First-principles data

1. InSnBi (R3m): r2SCAN+rVV10 net spin moment 0.00 μB/atom
2. RuAsTe (P2_1/c): r2SCAN+rVV10 theoretical bandgap energy 0.33 eV
3. Li2BaY4Te6 (R3m): r2SCAN heat of formation -1.52 eV per atom
4. MgCu2 (P6_3/mmc), (10-10)-oriented surface: PET-MAD, on structures that it relaxed and DFT didn't (remark: on (10−10), with the saddle 0.50 eV below the gas) H2O dissociation barrier starting from the gas-phase molecule, with energies and relaxed structures from a machine-learned interatomic potential 0.00 eV
5. Sc2Co (I4/mcm): r2SCAN crystal density 4.40 g/cm^3, E_hull (compound itself excluded from the hull) 63 meV per atom, density of states at the Fermi level 0.97 per eV per atom
6. Ca3CdO (Pm-3m): PBEsol bulk modulus K 51 GPa
7. PdTa2O6 (Immm): r2SCAN+rVV10 bulk modulus K 217 GPa
8. B2 HfCo (Pm-3m): PBEsol (remark: the magnetic order is undecided) largest atomic magnetic moment 0.61 μ_B, magnetization 0.21 T, magnitude of the spin polarization at the Fermi level 19 %, FM stabilisation energy against the most favourable competing order 1 meV per magnetic atom
9. Be2SnAs6 (C2/m): r2SCAN bulk modulus K 41 GPa
10. Au2InGaTe4 (I222), temperature: 600, bands: hse06, carriers: holes, doping: 19: AMSET without the carriers' screening of phonons (r2SCAN's bands fitted to HSE06's, with spin-orbit coupling) S (AMSET, p = 10¹⁹ cm⁻³, T = 600 K) 504 μV/K, AMSET-calculated p-type power factor maximized over carrier concentration at 600 K 21.5 μW/(cm K²), peak thermoelectric power factor (PF) for holes along the most favorable axis calculated with AMSET at 600 K 39.2 μW/(cm K²), thermoelectric power factor (PF) anisotropy ratio, best/worst axis, with hole doping optimized for the best axis (AMSET, T = 600 K) 3.2, dimensionless figure of merit at 600 K, optimized over hole concentration, for an assumed phonon thermal conductivity 0.83
11. CdInPS (Pmn21), temperature: 300: Boltzmann equation in the hybrid HSE06 directionally averaged HSE06 κL at 300 K 17.3 W/(m·K), smallest eigenvalue of κ_lat (HSE06, phonon BTE, T = 300 K) 15.00 W/(m·K), max-to-min anisotropy ratio of the phonon thermal conductivity at 300 K from HSE06 BTE calculations 1.27, mean relative phonon linewidth at 300 K (BTE, HSE06) 0.59 %, κC/(κP + κC) at 300 K (phonon BTE, HSE06) 0.22 %
12. Sr3LaTi4N8 (P4mm): r2SCAN heat of formation -1.61 eV per atom
13. ZrNb2W (Fm-3m), (111) surface: PBEsol work function Φ 3.54 eV
14. Os2TaAl (Fm-3m): HSE06 average volume per atom 14.7 Å³/atom
15. ZrSnO4 (Cmmm), temperature: 300: r2SCAN lattice thermal conductivity along the most conductive direction at 300 K (BTE, r2SCAN) 39.65 W/(m·K), κL (avg., isotopically pure, 300 K, r2SCAN-BTE) 30.40 W/(m·K), proportion of heat-carrying phonon scattering due to four-phonon interactions in an r2SCAN BTE calculation at 300 K 3.8 %, phonon mean free path at which the normalized cumulative κL reaches 0.5 (BTE with r2SCAN, T = 300 K) 63.5 nm, κ_lat along the a axis at 300 K from the phonon Boltzmann equation in r2SCAN 25.22 W/(m·K), phonon thermal conductivity along b at 300 K from r²SCAN Boltzmann transport calculations 23.77 W/(m·K)
16. GaAlGeSiAs2 (P3m1): HSE06 with spin-orbit coupling where it matters, over all directions me* 0.35 m0
17. LiIrSe2 (R-3m): r2SCAN+rVV10 heat of formation -0.67 eV per atom
18. GaVO4 (Cc): a learned potential, harmonic, on a structure that the potential relaxed and DFT didn't MLIP-predicted lowest ω_opt(Γ) (< 0 if imaginary) 64 cm^-1, maximum phonon frequency at Γ from a machine-learned interatomic potential (no NAC) 1009 cm^-1, lowest cell-doubling zone-boundary phonon frequency (MLIP, imaginary modes shown as negative) 28 cm^-1, most negative phonon frequency (MLIP, 0 if no imaginary modes) 0 cm^-1, MLIP maximum phonon frequency 1023 cm^-1, mean phonon frequency ⟨ω⟩ (MLIP) 413 cm^-1
19. IrPO4 (Imma): r2SCAN high-frequency relative permittivity used in polaron modelling 4.12, static relative permittivity εs entering the polaron model 5.9
20. YInTe3 (Fddd): r2SCAN crystal density 5.48 g/cm^3, E_hull (compound itself excluded from the hull) 92 meV per atom, atomisation energy per atom 3.65 eV per atom
21. GeTeO4 (P2_1/m): HSE06 theoretical smallest valence-to-conduction band separation at the same k-point 5.06 eV, theoretical fundamental gap including spin–orbit effects 4.72 eV
22. Na3Li9Ag6BiSb5 (P-4m2): r2SCAN with the gap of HSE06, with independent particles film extinction coefficient at 365 nm 2.46, index of refraction of the film at 365 nm 3.91
23. Ag3Cu3Cd3Sb4S12 (R3), temperature: 300: r2SCAN lattice thermal conductivity along the most conductive direction at 300 K (BTE, r2SCAN) 0.99 W/(m·K), κL (avg., isotopically pure, 300 K, r2SCAN-BTE) 0.98 W/(m·K), proportion of heat-carrying phonon scattering due to four-phonon interactions in an r2SCAN BTE calculation at 300 K 21.4 %, phonon mean free path at which the normalized cumulative κL reaches 0.5 (BTE with r2SCAN, T = 300 K) 57.0 nm, κ_lat along the a axis at 300 K from the phonon Boltzmann equation in r2SCAN 0.99 W/(m·K), phonon thermal conductivity along b at 300 K from r²SCAN Boltzmann transport calculations 0.99 W/(m·K)
24. BeAl3As3S (Pmn2_1): HSEsol average volume per atom 20.2 Å³/atom